compound; space group; functional; mean electron effective mass [m_e]
AlLuLa2O6; P-6m2; DFT-r2SCAN; 0.45